First-principles data

When thallium silver fluoride (Tl2Ag2F7) (Cmmm) is calculated with DFT-r2SCAN, the unscreened Drude plasma energy is 2.58 eV, the smallest principal value of unscreened ħω_p is 1.41 eV, the energy of the lowest-lying plasmon is 1.82 eV, the onset of interband transitions is 4.67 eV, the width of the transparency window above the plasmon is 2.85 eV and the αs (opaque sample) is 72 %.

When gamma-Bi2Pt is calculated with r2SCAN+rVV10, the unscreened Drude plasma energy is 3.40 eV, the smallest principal value of unscreened ħω_p is 3.05 eV, the energy of the lowest-lying plasmon is 13.85 eV, the −ε′/ε″ (633 nm) is 0.09, the αs (opaque sample) is 36 % and the luminous transmittance of a 10 nm thick film is 14 %.

We ran DFT-r2SCAN on intermetallic MgHfZr (I4mm) and found that its unscreened Drude plasma energy is 3.19 eV, its smallest principal value of unscreened ħω_p is 2.52 eV, its energy of the lowest-lying plasmon is 13.63 eV, its −ε′/ε″ (633 nm) is 0.03, its αs (opaque sample) is 41 % and its luminous transmittance of a 10 nm thick film is 20 %.

We ran DFT-r2SCAN on intermetallic NiPt3Al2 (Cmmm) and found that its unscreened Drude plasma energy is 4.27 eV, its smallest principal value of unscreened ħω_p is 3.33 eV, its energy of the lowest-lying plasmon is 19.67 eV, its αs (opaque sample) is 40 %, its luminous transmittance of a 10 nm thick film is 17 % and its energy width ΔE of the hyperbolic window is 0.00 eV.

We ran DFT-r2SCAN on Hf4Zn2CN (P-3m1) and found that its unscreened Drude plasma energy is 4.21 eV, its smallest principal value of unscreened ħω_p is 1.89 eV, its energy of the lowest-lying plasmon is 15.65 eV, its αs (opaque sample) is 46 %, its luminous transmittance of a 10 nm thick film is 33 % and its energy width ΔE of the hyperbolic window is 0.00 eV.

When platinum zinc boride (Pt8ZnB2) (C2/m) is calculated with DFT-r2SCAN, the unscreened Drude plasma energy is 4.05 eV, the smallest principal value of unscreened ħω_p is 3.81 eV, the energy of the lowest-lying plasmon is 23.76 eV, the −ε′/ε″ (633 nm) is 0.32, the αs (opaque sample) is 37 % and the luminous transmittance of a 10 nm thick film is 25 %.

We ran DFT-r2SCAN on strontium indium germanide (Sr2In3Ge) (Cm) and found that its unscreened Drude plasma energy is 3.05 eV, its smallest principal value of unscreened ħω_p is 2.29 eV, its energy of the lowest-lying plasmon is 11.48 eV, its αs (opaque sample) is 44 %, its luminous transmittance of a 10 nm thick film is 17 % and its energy width ΔE of the hyperbolic window is 0.00 eV.

We ran DFT-r2SCAN on calcium nickel copper phosphide (Ca2NiCuP2) (P-6m2) and found that its unscreened Drude plasma energy is 3.76 eV, its smallest principal value of unscreened ħω_p is 0.50 eV, its energy of the lowest-lying plasmon is 15.35 eV, its αs (opaque sample) is 57 %, its luminous transmittance of a 10 nm thick film is 45 % and its energy width ΔE of the hyperbolic window is 0.29 eV.